First-principles data

monoclinic ZrO2 (P21/c), Pd on Zr's site, net spin 1 μB at charge +1 and 0 μB at charge 0 by r2SCAN (remark: the same atoms are lower as another defect; the host also self-traps holes; such energies were too low in their lab check) => vertical photoionization energy (hole release from charge +1) 0.83 eV
monoclinic hafnia, complex formed by Hf-site Ba and a vacant O site, O site with 3 Hf ligands, mean bond length 2.08 Å, net spin moment 0 μB when the charge is +2 and 1 μB when it is +1 by DD-r2SCAN (remark: one charge is never the lowest (negative U); the host also self-traps holes; such values missed their lab check) => vertical photoionization energy (hole release from charge +2) 6.00 eV